DFT results

Crystal & Symmetry & System & Theory & Remark & Result \\
\hline
Tl$_{3}$NbSe$_{4}$ & I$\bar{4}$3m, cubic & - & hybrid DFT (HSE06) & - & calculated direct band gap 2.61 eV \\
SrGe2Se3 & P-3m1 & - & hybrid DFT (HSE06) & - & calculated energy band gap 1.3 eV \\
MgMnI$_{5}$ & Cm, monoclinic & - & r2SCAN+rVV10 & - & net magnetization 0.6 μB/atom \\
SrRh$_{6}$SiSb$_{3}$ & P$\bar{6}$m2, hexagonal & - & r2SCAN with the coupling to phonons & - & r2SCAN Sommerfeld coefficient 11.34 mJ/(mol K²) \\
KCrTe & P4/nmm & - & r2SCAN+rVV10 & - & electron DOS mass 0.18 m_0; minimum directional electron effective mass 0.19 m_0; electron effective mass in the heaviest direction 0.19 m_0; interband spacing to the next-higher band at the electron band edge 0.93 eV; valence-band DOS effective mass 3.34 m_0; effective hole mass m$_{h}$* along the direction of smallest mass 0.68 m_0 \\
NaCaBO$_{3}$ & C2/m, monoclinic & - & DFT (r2SCAN) & - & E$_{form}$ -2.7 eV per atom \\
zinc-blende copper(I) chloride & - & - & r2SCAN+rVV10 & - & net magnetization 0.0 μB/atom \\
SbF4 & C2 & - & r2SCAN+D4 & - & ρ 4.07 g/cm³; energy above the convex hull of competing phases 14 meV per atom \\
Ca$_{3}$MgSi$_{2}$ & Pmc2$_{1}$, orthorhombic & - & hybrid DFT (HSE06) & - & calculated direct band gap 0.55 eV \\
AgCrS2 & R3m & - & r2SCAN, averaged at 300 K & - & ⟨m$_{h}$*⟩ 2.10 m_0 \\
CaMg$_{2}$TeO$_{6}$ & R3, rhombohedral & - & DFT (r2SCAN) & - & hydrostatic piezoelectric coefficient d$_{h}$ 5.8 pC/N; minimum principal strain per unit electric field along the polar axis -1.1 pC/N; maximum shear-mode piezoelectric charge coefficient 8.1 pC/N; k²_max (thickness-shear mode) 5.2 % \\
SrY$_{2}$Si$_{3}$O$_{10}$ & P4/mmm, tetragonal & - & hybrid DFT (HSE06) & - & calculated energy band gap 4.7 eV \\
PbTiSe$_{2}$ & R$\bar{3}$m, rhombohedral & - & DFT (r2SCAN) & - & E$_{form}$ -1.0 eV per atom \\
PbSnTe$_{4}$ & P$\bar{3}$m1, trigonal & - & r2SCAN+rVV10, for the best-conducting or the mean polarisation & above a zero of ε1 at 0.41 eV that is too damped to count & lowest plasmon energy ħω_p (highest-conductivity or averaged polarization) 15.82 eV \\
Li$_{2}$BaGeS$_{4}$ & I$\bar{4}$2m, tetragonal & - & vdW-DF-cx & - & volume 22 Å³/atom \\
CuPH & P4/nmm, tetragonal & - & DFT-PBEsol & - & ρ 4.04 g/cm³; total DOS at the Fermi energy 0.26 per eV per atom \\
SrPuCl$_{4}$ & C2/c, monoclinic & - & r2SCAN+rVV10 & - & volume 27 Å³/atom \\
TlCaI$_{3}$ & R$\bar{3}$, rhombohedral & - & r2SCAN+rVV10 & - & net magnetization 0.0 μB/atom \\
SnSbSF$_{3}$ & Pm, monoclinic & - & DFT (r2SCAN) & - & E$_{form}$ -1.7 eV per atom \\
VGaAl2 & I4/mmm & - & phonons alone in PBEsol, at 300 K & - & electron MFP at 300 K 32.0 nm \\
RbSm2CuSe4 & Cmcm & - & DFT (r2SCAN) & - & ρ 5.78 g/cm³; energy above the convex hull of competing phases -25 meV per atom \\
MgRuRhSb & P4/nmm, tetragonal & element: Sb & PBEsol, harmonic & - & PBEsol frequency of the lowest zone-center optical mode (imaginary given as negative) 109 cm-1; PBEsol maximum zone-center phonon frequency without the nonanalytic term 322 cm-1; minimum phonon wavenumber over wave vectors that double the unit cell (DFT-PBEsol, negative when imaginary) 74 cm-1; most negative imaginary-mode wavenumber calculated with the PBEsol functional (0 if none) 0 cm-1; upper edge of the PBEsol phonon spectrum 322 cm-1; average phonon wavenumber in GGA-PBEsol 186 cm-1 \\
CaMg4Rh6Sb6 & Im-3m & - & DFT (r2SCAN) & - & ρ 7.25 g/cm³; energy above the convex hull of competing phases 196 meV per atom; cohesive energy 3.83 eV per atom; total DOS at the Fermi energy 0.37 per eV per atom \\
Y$_{3}$Bi$_{5}$O$_{12}$ & I$\bar{4}$3m, cubic & - & hybrid DFT (HSE06) & - & calculated energy band gap 3.9 eV \\